Simulation summary

Task: estimate the HSE12 result for hexagonal Fe₃RuTa₂(101̄0) surface (space group P6₃/mmc, hexagonal) (12.4 Å film) (remark: doubtful: it includes the strain energy of another functional's geometry).
Answer: surface energy σ 2.5 J/m²

Task: estimate the WC result for a neutral missing fluorine atom (VF) (5-fold site) in tetragonal CrRb₂F₅ (space group P4/mmm, tetragonal) (32-atom cell).
Answer: total spin magnetic moment of the cell 1 Bohr magnetons and largest on-site spin moment 3.519 Bohr magnetons

Q: What does DFT-HSE06 give for the (110) surface of FrZnI3 (space group Cmc21) (14.5 Å film)?
A: The theoretical band gap is 4.2 eV.

Q: What does PET-OMat-S (machine-learned potential) give for silicon replacing boron (SiB) in rhombohedral InCaB₂O₆ (space group R3̄, rhombohedral) (1 in 8)?
A: The energy of substitution is -1.4 eV.

Task: estimate the MVS result for AgZn2InS4 (space group I-42m).
Answer: theoretical widest band gap in the vicinity of the Fermi level 2.100 eV and theoretical occupied-unoccupied gap 2.100 eV
As measured, Ag0.5In0.5ZnS2 (alloy) has an optical gap of 1.95 eV (solid solution of ZnS and AgInS2).

Task: estimate the DFT-r2SCAN result for trigonal Cu₂Ir(0001) surface (space group P3̄m1, trigonal) (18.8 Å film).
Answer: average nearest-neighbor distance 2.573 Å, distance between the top and bottom atomic planes of the slab 16.89 Å and shortest interatomic contact 2.505 Å

Q: What does DFT-r2SCAN give for calcium replacing lanthanum (CaLa) in monoclinic Ru₂La₂CGe₂ (space group C2/m, monoclinic) (1 in 8)?
A: The energy of substitution is 0.7 eV.

Q: What does DFT-r2SCAN give for orthorhombic Ir₂Sr₃BaO₈ (space group Amm2, orthorhombic)?
A: The volume per atom is 14 Å3/atom.

Task: estimate the DFT-HSE06 result for S substituting for O in cubic BaSnO3 (space group Pm-3m) (8.33% S).
Answer: mean distance between the dopant and its 2 nearest neighbours 2.369 Å and relative change in mean atomic volume 6.508 %

Task: estimate the PBEsol+DMFT result for the (0001) surface of Co2PtNi3 (space group R-3m) (12.4 Å film).
Answer: largest lasting magnetic moment of any d shell in the paramagnetic regime 1.445 Bohr magnetons, max. instantaneous d moment 1.826 Bohr magnetons and mass enhancement m*/m 3.042

Task: estimate the DFT-PBEsol result for tetragonal In₂SbBi(110) surface (space group I4̄2d, tetragonal) (4.7 Å film).
Answer: CBM depth below vacuum 3.7 eV

Q: What does DFT (LDA) give for tetragonal In₈AgCa₂ (space group P4/mmm, tetragonal)?
A: The D(E) averaged from about 0.4 eV below to about 0.4 eV above E_F is 0.449 states/eV per atom.

Task: estimate the DFT-r2SCAN result for a neutral missing tin atom (VSn) in tetragonal SnGa₂Au₅La (space group P4/mmm, tetragonal) (36-atom cell).
Answer: average outward displacement of the defect's nearest neighbors -0.114 Å and maximum displacement of a host atom from its unrelaxed position 0.162 Å

Q: What does DFT-HSE06 give for tetragonal BiZrY(100) surface (space group I4/mmm, tetragonal) (6.4 Å film) (remark: doubtful)?
A: The D(E) averaged from about 0.2 eV below to about 0.2 eV above E_F is 0.972 states/eV per atom.

Q: What does DFT-PBEsol give for rhombohedral Nb₃TaTi₃C₇ (space group R3m, rhombohedral)?
A: The D(E) averaged from about 0.4 eV below to about 0.4 eV above E_F is 0.302 states/eV per atom, the G_H is 216.5 GPa, the Young's modulus E in the Hill approximation is 523.2 GPa, the single-crystal elastic constant C11 is 584.8 GPa, the single-crystal elastic constant C12 is 142.8 GPa and the single-crystal elastic constant C13 is 173.3 GPa.

Q: What does SOGGA give for a neutral missing palladium atom (VPd) in rhombohedral Ni₃PdCo₃ (space group R3, rhombohedral) (28-atom cell, from the pure elements) (remark: doubtful: it includes the strain energy of another functional's geometry)?
A: The energy of formation is 2.3 eV.